Calculated properties

* Ta4Au2CN [P-3m1]: r²SCAN principal component of the electric field gradient at the gold site -41.1 ×10²¹ V/m², η_Q(Au) 0.00, size of the Au NMR quadrupolar coupling C_Q 543 MHz, highest ν_NQR(Au) 272 MHz, principal component of the electric field gradient at the carbon site 0.01 ×10²¹ V/m²
* LaYZn2As2O2 [P4mm], N_O, defect formation energy minimized over growth conditions: r2SCAN with HSE06 band edges E_form at the VBM (q = -1) 1.37 eV
* In2Se3-tet on Bi2Te3: r2SCAN+rVV10 with HSE06 band edges (remark: this method failed a lab check: barrier for holes) valence band lineup (Bi2Te3 measured from In2Se3-tet) -0.074 eV
* KLi2Au2As2 [R-3m], 197Au Mössbauer spectrum: r²SCAN Mössbauer quadrupole splitting of gold 2.65 mm/s, principal component of the electric field gradient at the gold site 25.0 ×10²¹ V/m², η_Q(Au) 0.00
* CaFe2Si3 [Cmcm]: r2SCAN + spin-orbit coupling magnetocrystalline anisotropy coefficient 0.058 MJ/m³, magnetocrystalline energy 0.016 meV per magnetic atom
* MgAl2Te2Se2 [P1]: r2SCAN+rVV10 and r2SCAN electron effective mass including polaronic renormalisation 0.49 mₑ
* PrAuSn [P63/mmc], 197Au Mössbauer spectroscopy: r²SCAN Mössbauer quadrupole splitting of gold 3.41 mm/s, principal component of the electric field gradient at the gold site 32.2 ×10²¹ V/m², η_Q(Au) 0.00
* chalcopyrite magnesium silicon nitride [I-42d]: r²SCAN (remark: signs depend on the cell's orientation) nonlinear optical coefficient d14 0.62 pm/V
* Sr5Nb4O15 [P-3c1], electron transport: r2SCAN + spin-orbit coupling maximum S²σ/τ at room temperature 21 ×10¹⁰ W/(m K² s), maximum S²σ/τ at 600 K 38 ×10¹⁰ W/(m K² s), maximum S²σ/τ at 900 K 49 ×10¹⁰ W/(m K² s)
* RhIrPdPt [R3m]: r²SCAN principal component of the electric field gradient at the iridium site 6.91 ×10²¹ V/m², η_Q(Ir) 0.00, size of the Ir NMR quadrupolar coupling C_Q 136 MHz, highest ν_NQR(Ir) 68.2 MHz
* VRuIr [Cmcm], 193Ir Mössbauer spectroscopy: r²SCAN Mössbauer quadrupole splitting of iridium 1.16 mm/s, principal component of the electric field gradient at the iridium site 7.32 ×10²¹ V/m², η_Q(Ir) 0.42
* IrCu3 [P4/nmm]: r²SCAN principal component of the electric field gradient at the iridium site 0.68 ×10²¹ V/m², η_Q(Ir) 0.00, size of the Ir NMR quadrupolar coupling C_Q 13.3 MHz, highest ν_NQR(Ir) 6.67 MHz